First-principles data

Within rev-vdW-DF2//r2SCAN+rVV10, the reaction [C5H5N]* + Ru(tmm)(CO)3 → [C5H5N]Ru(tmm)(CO)2* + CO (Ru(tmm)(CO)3 = tricarbonyl(trimethylenemethane)ruthenium) at a full inhibitor layer of pyridine (bound by pyridine → pyridine*; 1.9 per nm²), less one molecule per cell, on native-oxide model for ruthenium consisting of a disordered RuO2 layer on Ru(0001) with 3.8 OH per square nanometre (supercell area of 1.57 nm²) (remark: not checked against measurements; a product has no bond to the surface, and might desorb; its electronic state is in doubt; one patch of a glass that a learned potential made; other bonds change too) is found to have an energy change of reaction from isolated reactants to adsorbed products of 0.36 eV and a reaction energy to the fully separated products, referenced to the separated reactants of 1.33 eV.
The reaction [C7H5O2]* + Ru(tmm)(CO)3 → [C7H5O2]Ru(tmm)(CO)2* + CO (Ru(tmm)(CO)3 = tricarbonyl(trimethylenemethane)ruthenium) at a full inhibitor layer of benzoic acid (bound by PhCOOH → C7H5O2* + ½ H2; 1.9 per nm²) on bare Ru(0001) (1.57 nm² cell) was studied in r2SCAN+rVV10 (remark: not checked against measurements), where its energy change of reaction from isolated reactants to adsorbed products equals 0.69 eV and its reaction energy to the fully separated products, referenced to the separated reactants equals 0.87 eV.
Within r2SCAN+rVV10, the reaction Hf(NMe2)4 → HfC8H24N4(H)* (in which the surface's O-H bond parts, with what it took from the surface in brackets; Hf(NMe2)4 = tetrakis(dimethylamido)hafnium) at a full inhibitor layer of (3-aminopropyl)triethoxysilane (bound by APTES + H* → SiC7H18NO2* + C2H6O; 1.7 per nm²) on amorphous HfO2 surface with an OH density of 6.7 nm⁻² (supercell area of 1.19 nm²) (remark: not checked against measurements; one patch of a glass that a learned potential made) is found to have an energy change of reaction from isolated reactants to adsorbed products of -0.62 eV.
The reaction O-H* + Ru(tmm)(CO)3 → O-Ru(CO)3(tmm·H)* (Ru(tmm)(CO)3 = tricarbonyl(trimethylenemethane)ruthenium) at a full inhibitor layer of phenol (bound by phenol + OH* → C6H5O* + H2O; 4.1 per nm²), less one molecule per cell, on amorphous SiO2 surface with an OH density of 4.1 nm⁻² (supercell area of 1.45 nm²) was studied in r2SCAN+rVV10 (remark: not checked against measurements; one patch of a glass that a learned potential made; the slab has a lower form), where its energy change of reaction from isolated reactants to adsorbed products equals 1.14 eV.
Within r2SCAN+rVV10, the reaction [C6H6N]* + MoCl5 → Cl* + [C6H6N]MoCl4* at a full inhibitor layer of aniline (bound by aniline → C6H6N* + ½ H2; 3.7 per nm²) on bare Cu(110) (1.08 nm² cell) (remark: not checked against measurements) is found to have an energy change of reaction from isolated reactants to adsorbed products of -1.60 eV.
The reaction MoO2Br* + H2 → (MoO2Br·H2)* (with its H-H bond parted) on O-MoO2Br*-bearing hydroxylated monoclinic ZrO2(-111) (4.5 bridging OH per nm²), from O-H* + MoO2Br2 → O-MoO2Br* + HBr (supercell area of 1.33 nm²) was studied in ωB97M-V//r2SCAN+rVV10 (remark: not checked against measurements; a structure isn't fully relaxed), where its energy change of reaction from isolated reactants to adsorbed products equals -0.96 eV.
Within rev-vdW-DF2//r2SCAN+rVV10, the reaction [C4H9S]* + HfCl4 → Cl* + [C4H9S]HfCl3 at a full inhibitor layer of butanethiol (bound by BuSH → C4H9S* + ½ H2; 5.0 per nm²) on Mo(110) + (2×1)-O(3-fold hollow) at θ = 1/2 (supercell area of 1.82 nm²) (remark: not checked against measurements) is found to have a reaction energy to the fully separated products, referenced to the separated reactants of 1.02 eV.
Within rev-vdW-DF2//r2SCAN+rVV10, the reaction MoO2Cl2 → MoO2Cl* + Cl* at a full inhibitor layer of 2,2,6,6-tetramethyl-3,5-heptanedione (enol) (bound by Hthd → C11H19O2* + ½ H2; 1.7 per nm²) on bare (100) face of TiN (supercell area of 1.78 nm²) (remark: not checked against measurements; its electronic state is in doubt) is found to have an energy change of reaction from isolated reactants to adsorbed products of -3.37 eV.
Within optB88-vdW//r2SCAN+rVV10, the reaction Mo(MeCp)(CO)(NO)* + H2 → MoH(CO)(NO)* + MeCpH on AlN(0001), with NH2 on three in four of the top Al atoms and NH3 on the rest, carrying the product of Mo(MeCp)(CO)2(NO) → Mo(MeCp)(CO)(NO)* + CO (supercell area of 1.00 nm²) (remark: not checked against measurements; other bonds change too; the polar slab has an unscreened field; the reference surface relaxed to a lower form) is found to have an energy change of reaction from isolated reactants to adsorbed products of 0.97 eV and a ΔE_des (gaseous product) of 0.86 eV.
Within optB88-vdW//r2SCAN+rVV10, the reaction O-H* + Hf(MeCp)2Me2 → O-Hf(MeCp)2Me* + CH4 (Hf(MeCp)2Me2 = dimethylbis(methylcyclopentadienyl)hafnium) on a-MoO3 with 4.1 OH/nm² (Mo native oxide model) (supercell area of 1.46 nm²) (remark: not checked against measurements; one patch of a glass that a learned potential made) is found to have a reaction energy to the fully separated products, referenced to the separated reactants of -3.15 eV.
Within r2SCAN+rVV10, the reaction Si2Cl6 → Si2Cl5* + Cl* at a full inhibitor layer of butanethiol (bound by BuSH → C4H9S* + ½ H2; 6.1 per nm²), less one molecule per cell, on bare W(110) (1.48 nm² cell) (remark: not checked against measurements; other bonds change too; the inhibitors move aside, over an unknown barrier; the reference layer relaxed to a lower form) is found to have an energy change of reaction from isolated reactants to adsorbed products of -0.55 eV.
Within optB88-vdW//r2SCAN+rVV10, the reaction [C4H9S]* + Ru(tmm)(CO)3 → [C4H9S]Ru(tmm)(CO)2* + CO (Ru(tmm)(CO)3 = tricarbonyl(trimethylenemethane)ruthenium) at a full inhibitor layer of butanethiol (bound by BuSH + NH2* → C4H9S* + NH3; 3.4 per nm²), less one molecule per cell, on Si(100)-(2×1) surface with one NH2 and one H per dimer and all NH2 groups aligned on one side of the row (supercell area of 1.18 nm²) (remark: not checked against measurements) is found to have an energy change of reaction from isolated reactants to adsorbed products of 0.64 eV.
The reaction Mo(PhEt)2 → Mo(PhEt)* + PhEt (Mo(PhEt)2 = bis(ethylbenzene)molybdenum) on amorphous InGaZnO4 surface with an OH density of 6.9 nm⁻² (supercell area of 1.16 nm²) was studied in HSE06-D3(BJ)//r2SCAN+rVV10 (remark: not checked against measurements; one patch of a glass that a learned potential made; the slab has a lower form), where its energy change of reaction from isolated reactants to adsorbed products equals -0.57 eV, its reaction energy to the fully separated products, referenced to the separated reactants equals 0.08 eV, its overall reaction energy, separated reactants to separated products (annealed surface) equals -0.05 eV and its ΔE_des (gaseous product) equals 0.66 eV.
The reaction SiMe3(NMe2) → C5H14NSi* + H* (by C-H scission; SiMe3(NMe2) = (dimethylamino)trimethylsilane) on bare Ta(110) (1.23 nm² cell) was studied in RPBE//r2SCAN+rVV10 (remark: not checked against measurements), where its reaction energy with the products still adsorbed and the surface annealed, referenced to the separated reactants equals -0.71 eV.
Within rev-vdW-DF2//r2SCAN+rVV10, the reaction Mo(NtBu)2(NMe2)* + H2 → MoH(NtBu)(NHtBu)(NMe2)* on β-Si3N4(0001) with 6.0 OH and 6.0 NH per nm², carrying the product of O-H* + Mo(NtBu)2(NMe2)2 → O-Mo(NtBu)2(NMe2)* + HNMe2 (1.50 nm² cell) (remark: not checked against measurements; the precursor's own reaction is doubtful; the slab has a lower form) is found to have an energy change of reaction from isolated reactants to adsorbed products of 0.07 eV.